Computed values

(Ca, Si)-codoped w-AlN with Ca on 8.33% and Si on 8.33% of cation sites ((0001) film, +2% biaxial strain, one Al<sub>40</sub>Ca<sub>4</sub>Si<sub>4</sub>N<sub>48</sub> SQS) was studied in HSE06 on r²SCAN+rVV10 geometries (remark: this method missed its lab check), where its computed band-gap energy (counting any defect levels) equals 4.20 eV.
Within r²SCAN+rVV10, tetragonal (P42/nmc) HfO<sub>2</sub>:Al with Al at a cation-site fraction of 12.5% and compensating V_O at an O-site fraction of 3.12% (polar-phase (001) in-plane lattice, ε<sub>∥</sub> = +2%, this phase in its lowest-energy epitaxial orientation, single quasirandom Hf<sub>28</sub>Al<sub>4</sub>O<sub>62</sub> supercell) (remark: not checked against measurements; the tetragonal cell is distorted, and is tetragonal only on average) is found to have a computed band-gap energy (counting any defect levels) of 4.63 eV.
Within HSE06 on r²SCAN+rVV10 geometries, planar-constrained hexagonal h-AlN with 16.7% of the cations replaced by In (in-plane cell vectors of the wurtzite phase's (0001) plane scaled by 0% biaxial strain, one special quasi-random Al<sub>40</sub>In<sub>8</sub>N<sub>48</sub> cell) (remark: this method missed its lab check) is found to have a computed band-gap energy (counting any defect levels) of 3.68 eV.
Within HSE06 on r²SCAN+rVV10 geometries, wurtzite AlN with Mg on 25% of the cation sites and Ta on 12.5% of the cation sites ((0001) film at 0% biaxial strain, one quasi-random Al30Mg12Ta6N48 cell, uniform polarization reversal through the layered hexagonal structure) is found to have a computed band-gap energy (at the transition state) of 1.59 eV.
Within HSE06 on r²SCAN+rVV10 geometries, orthorhombic Pca2₁ ZrO<sub>2</sub> ((111) film, biaxial strain ε = -1%, uniform switching, tetragonal pathway) is found to have a computed band-gap energy (at the transition state) of 5.87 eV.
Dy-doped monoclinic HfO<sub>2</sub> (P21/c) with Dy on 18.8% of cation sites and charge-compensating vacancies on 4.69% of O sites (zero stress, one Hf<sub>26</sub>Dy<sub>6</sub>O<sub>61</sub> special quasirandom structure (SQS)) was studied in HSE06 (remark: not checked against measurements; 4f levels left out), where its computed band-gap energy (counting any defect levels) equals 5.40 eV.
wurtzite AlN with Sb on 16.7% of the cation sites (stress-free, one quasi-random Al40Sb8N48 cell, lowest unconstrained path found for polarization reversal in 48 formula units) was studied in HSE06 on r²SCAN+rVV10 geometries (remark: the saddle is unconfirmed), where its computed band-gap energy (at the transition state) equals 1.22 eV.
wurtzite GaN with Dy on 33.3% of the cation sites (stress-free, one quasi-random Ga32Dy16N48 cell, uniform polarization reversal through the layered hexagonal structure) was studied in HSE06 on r²SCAN+rVV10 geometries (remark: 4f levels left out), where its computed band-gap energy (at the transition state) equals 2.17 eV.
tetragonal (P42/nmc) Hf<sub>0.5</sub>Zr<sub>0.5</sub>O<sub>2</sub>:Y with Y at a cation-site fraction of 6.25% and compensating V_O at an O-site fraction of 1.56% (polar-phase (111) in-plane lattice, ε<sub>∥</sub> = +2%, this phase in its lowest-energy epitaxial orientation, single quasirandom Hf<sub>15</sub>Zr<sub>15</sub>Y<sub>2</sub>O<sub>63</sub> supercell) was studied in r²SCAN+rVV10 (remark: not checked against measurements; the tetragonal cell is distorted, and is tetragonal only on average), where its computed band-gap energy (counting any defect levels) equals 4.35 eV.
Within HSE06 on r²SCAN+rVV10 geometries, vacancy-compensated Mn-doped ZrO<sub>2</sub> in the antipolar Pbca structure, 9.38% Mn on cation sites, 4.69% V_O on O sites (zero stress, one Zr<sub>29</sub>Mn<sub>3</sub>O<sub>61</sub> special quasirandom structure (SQS)) (remark: not checked against measurements) is found to have a computed band-gap energy (counting any defect levels) of 3.39 eV.
Within HSE06 on r²SCAN+rVV10 geometries, the 180° DW on (010) in o-HfO<sub>2</sub> (Pca21) (tetragonal pattern unchanged across the wall, polar layers lined up, nonpolar axes a and b strained by -1.5% and 0%, respectively) (remark: not checked against measurements) is found to have a computed band-gap energy (of a single domain, on the supercell's k-mesh) of 6.12 eV, a computed band-gap energy (with the walls, on the supercell's k-mesh) of 6.01 eV, a VBM shift relative to a single domain of 0.13 eV and a conduction band edge relative to a single domain's of 0.02 eV.
Within HSE06 on r²SCAN+rVV10 geometries, the (11-20)-plane 180° domain wall of wz-MgS (armchair domain wall between opposite polarities, -3% biaxial strain transverse to the polar axis) (remark: not checked against measurements; small changes of the gap are unreliable) is found to have a computed band-gap energy (of a single domain, on the supercell's k-mesh) of 4.63 eV, a computed band-gap energy (with the walls, on the supercell's k-mesh) of 4.70 eV, a VBM shift relative to a single domain of -0.02 eV and a conduction band edge relative to a single domain's of 0.04 eV.
perovskite-type SrTiO<sub>3</sub> in which scandium replaces 1 of the titanium atoms and fluorine replaces 1 of the oxygen atoms in 4 formula units (energetically preferred among sampled configurations, mechanically free, P1 structure) was studied in DD-PBE0 on r²SCAN+rVV10 geometries (remark: not checked against measurements), where its computed band-gap energy equals 3.66 eV.
Within r²SCAN+rVV10, N-substituted t-phase ZrO<sub>2</sub> (space group P42/nmc), 3.12% of anion sites N, 1.56% of O sites vacant for charge compensation (in-plane lattice fixed to that of the (001)-oriented polar phase under -2% biaxial strain, own lowest-energy orientation, Zr<sub>32</sub>O<sub>61</sub>N<sub>2</sub> supercell) (remark: not checked against measurements) is found to have a computed band-gap energy (counting any defect levels) of 3.89 eV.
Within LDA, tetragonal (P42/nmc) ZrO<sub>2</sub>:Sr with Sr at a cation-site fraction of 6.25% and compensating V_O at an O-site fraction of 3.12% (polar-phase (001) in-plane lattice, ε<sub>∥</sub> = -2%, this phase in its lowest-energy epitaxial orientation, single quasirandom Zr<sub>30</sub>Sr<sub>2</sub>O<sub>62</sub> supercell) (remark: not checked against measurements) is found to have a computed band-gap energy (counting any defect levels) of 3.95 eV.
polar orthorhombic (space group No. 29) Hf<sub>0.5</sub>Zr<sub>0.5</sub>O<sub>2</sub> with Sn on 6.25% of cation sites and uncompensated V_O on 1.56% of the O sublattice (zero stress, one Hf<sub>15</sub>Zr<sub>15</sub>Sn<sub>2</sub>O<sub>63</sub> special quasirandom structure (SQS)) was studied in HSE06 (remark: not checked against measurements), where its computed band-gap energy (counting any defect levels) equals 3.68 eV.
Within HSE06 on r²SCAN+rVV10 geometries, B3-type GaN with cation-site occupancies of 8.33% Mg and 4.17% Nb (zero stress, one Ga<sub>42</sub>Mg<sub>4</sub>Nb<sub>2</sub>N<sub>48</sub> special quasirandom structure (SQS)) (remark: this method missed its lab check) is found to have a computed band-gap energy (counting any defect levels) of 2.55 eV.
Mo-doped m-ZrO<sub>2</sub> (space group P21/c), 6.25% Mo and 3.12% charge-compensating vacancies on the cation sites (zero stress, one Zr<sub>29</sub>Mo<sub>2</sub>O<sub>64</sub> special quasirandom structure (SQS)) was studied in HSE06 on r²SCAN+rVV10 geometries (remark: not checked against measurements), where its computed band-gap energy (counting any defect levels) equals 3.21 eV.
perovskite-phase SrTiO<sub>3</sub> ((111) film coherently strained to SrVO<sub>3</sub>, space group P-1) was studied in DD-PBE0 on r²SCAN+rVV10 geometries (remark: not checked against measurements), where its computed band-gap energy equals 3.40 eV.
Within HSE06 on r²SCAN+rVV10 geometries, antipolar orthorhombic (Pbca) HfO2 with La on 12.5% of the cation sites and Nb on 12.5% of the cation sites (stress-free, one quasi-random Hf24La4Nb4O64 cell) (remark: not checked against measurements) is found to have a computed band-gap energy (counting any defect levels) of 4.12 eV.
Within HSE06 on r²SCAN+rVV10 geometries, (Zn, Si)-codoped w-GaN with Zn on 25% and Si on 25% of cation sites (fully relaxed, one Ga<sub>24</sub>Zn<sub>12</sub>Si<sub>12</sub>N<sub>48</sub> SQS, uniform switching through the layered hexagonal (P6_3/mmc) structure) is found to have a computed band-gap energy (at the transition state) of 2.39 eV.
Within r²SCAN+rVV10, Sc-doped monoclinic Hf<sub>0.5</sub>Zr<sub>0.5</sub>O<sub>2</sub> (P21/c) with Sc on 12.5% of cation sites and charge-compensating vacancies on 3.12% of O sites (polar-phase (001) in-plane lattice, ε<sub>∥</sub> = 0%, this phase in its lowest-energy epitaxial orientation, single quasirandom Hf<sub>14</sub>Zr<sub>14</sub>Sc<sub>4</sub>O<sub>62</sub> supercell) (remark: not checked against measurements) is found to have a computed band-gap energy (counting any defect levels) of 3.95 eV.
Within LDA, Hf<sub>0.5</sub>Zr<sub>0.5</sub>O<sub>2</sub> in the antipolar Pbca structure, dual-substituted on the cation sublattice with 6.25% Y and 6.25% Ta (zero stress, one Hf<sub>14</sub>Zr<sub>14</sub>Y<sub>2</sub>Ta<sub>2</sub>O<sub>64</sub> special quasirandom structure (SQS)) (remark: not checked against measurements) is found to have a computed band-gap energy (counting any defect levels) of 3.70 eV.
perovskite CaTiO3 ((110) film at 0% biaxial strain, space group P-1) was studied in PBEsol (remark: not checked against measurements), where its computed band-gap energy equals 2.39 eV.